Crystal	Space group	Theory	Bulk modulus [GPa]
AuLa$_3$S$_6$	P$\bar{1}$, No. 2	SevenNet-0 (machine-learned potential)	47
Ge$_3$Pd$_2$SiTi$_4$	Amm2, No. 38	DFT-PBEsol	157
Fe$_2$InY$_2$	P2/m, No. 10	PET-OMat-S (machine-learned potential)	76
Mg2Zr2Ti	I4/mmm	EAM (force field)	82
Sc$_8$Ta	I4/mmm, No. 139	DFT-PBEsol	63
AsCuSr	P$\bar{6}$m2, No. 187	DFT-PBEsol	65
KIn2F7	Cmmm	PET-MAD-S 1.6 (machine-learned potential)	78
Cu$_2$InSi	P2$_1$/m, No. 11	MACE-MPA-0 (machine-learned potential)	79
LaSn$_6$V$_6$	P6/mmm, No. 191	DFT-PBEsol	129
Al$_4$Co$_3$Cu	P4/mmm, No. 123	DFT-PBEsol	174
ScNi6Si6	P6/mmm	SevenNet-0 (machine-learned potential)	164
Nb$_3$Pt$_5$Ta	Imm2, No. 44	PET-OMat-S (machine-learned potential)	218
Ca2Pd2Au3	C2/m	DFT-PBEsol	95
Al$_5$Ir$_4$Ta	P4/mmm, No. 123	PET-OMat-S (machine-learned potential)	207
F$_6$PbPd	R$\bar{3}$m, No. 166	PET-MAD-S 1.6 (machine-learned potential)	66
F$_6$MgZn$_2$	P$\bar{3}$1m, No. 162	SevenNet-0 (machine-learned potential)	92
RbBeF3	P212121	DFT-PBEsol	20
Ga$_3$Ge$_2$La$_3$Pd	P$\bar{6}$2m, No. 189	MACE-MPA-0 (machine-learned potential)	62
Cs3RbSc4S8	R3m	DFT-PBEsol	50
Cd$_3$SeTe$_4$Zn$_2$	R3m, No. 160	DFT-PBEsol	46
C$_2$Sn$_2$Ta$_3$Ti	P3m1, No. 156	PET-OMat-S (machine-learned potential)	156
BaCu$_2$Mg	P6$_3$/mmc, No. 194	PET-MAD-S 1.6 (machine-learned potential)	40
Ga2BiSbO8	Cmmm	SevenNet-0 (machine-learned potential)	150
CoCu$_7$	P2$_1$/m, No. 11	MACE-MPA-0 (machine-learned potential)	137